Simulation summary

With r²SCAN+rVV10, we obtain for Ba4Te3 (space group R-3m, no. 166) a volume of 48.5 Å^3/atom. Calculations on GaGd2Hf3N3 (space group C2/m, no. 12) with DFT (r2SCAN) yield a volume of 16.0 Å^3/atom. Calculations on RbBaTa2Nb3O9 (space group P4mm) with DFT (r2SCAN) yield a volume of 13.2 Å^3/atom. Calculations on Tl4Al2SiTe2S5 (space group P-1) with r²SCAN+rVV10 yield a volume of 28.2 Å^3/atom. Calculations on La2Si2Y (space group P4/mbm, no. 127) with DFT (r2SCAN) yield a volume of 27.1 Å^3/atom. Calculations on perovskite GaO3Y (space group Pnma, no. 62) with r²SCAN+rVV10 yield a volume of 10.9 Å^3/atom. With r²SCAN+D4, we obtain for GeSe3Si (space group P2_1/c, no. 14) a volume of 25.8 Å^3/atom. With DFT (r2SCAN), we obtain for AcN3W (space group R3m, no. 160) a volume of 13.6 Å^3/atom. Calculations on CdCl2H3O3Y (space group P2_1/m, no. 11) with HSE06+D3 yield a volume of 14.0 Å^3/atom. With DFT (r2SCAN), we obtain for Al2C2Ta3 (space group R-3m, no. 166) a volume of 14.0 Å^3/atom. Calculations on Si3Ta4W (space group I4/mcm, no. 140) with DFT (r2SCAN) yield a volume of 15.4 Å^3/atom. Calculations on Bi2Ge11Hf24O96Zr11 (space group Imm2, no. 44) with DFT (r2SCAN) yield a volume of 11.0 Å^3/atom.